Computed values

- Cu4TiHf2Si4 (space group C2/m, #12), neutral titanium antisite on the copper site, 33-atom simulation cell: PBEsol density of electronic states g(E) within roughly 0.4 eV on either side of the Fermi level 0.452 states/eV per atom
- In8IrLa2 (space group Cmmm, #65), zirconium replacing lanthanum, 1 in every 6 substituted: HSE06 density of electronic states g(E) within roughly 0.4 eV on either side of the Fermi level 0.325 states/eV per atom
- Hf4NiSi (space group I422), Pt substituting for Ni, 1 in 4: PBEsol (remark: doubtful: the average over energy may be far from the value at the Fermi level itself, and can even change the other way) density of electronic states g(E) within roughly 0.4 eV on either side of the Fermi level 1.036 states/eV per atom
- Ta2Nb3V2C7 (space group R3m, #160), germanium replacing carbon (site 6 of 7), 4.76% Ge doping: r2SCAN density of electronic states g(E) within roughly 0.4 eV on either side of the Fermi level 0.423 states/eV per atom
- Pd4Zr3Sb4 (space group P1, #1), neutral vacancy on the zirconium sublattice (8-fold site), 33-atom simulation cell: LDA density of electronic states g(E) within roughly 0.4 eV on either side of the Fermi level 0.488 states/eV per atom
- Al4AuCaGe2 (space group R-3m, #166), neutral vacancy on the germanium sublattice, 32-atom simulation cell: r2SCAN density of electronic states g(E) within roughly 0.4 eV on either side of the Fermi level 0.184 states/eV per atom
- Ga3PdSc4 (space group Pmm2, #25), neutral vacancy on the gallium sublattice (site 3 of 3), 32-atom simulation cell: r2SCAN+SOC density of electronic states g(E) within roughly 0.4 eV on either side of the Fermi level 0.739 states/eV per atom
- RhTa (space group P4/nmm, #129), neutral interstitial oxygen, 32-atom simulation cell: vdW-DF3-opt1 density of electronic states g(E) within roughly 0.4 eV on either side of the Fermi level 0.804 states/eV per atom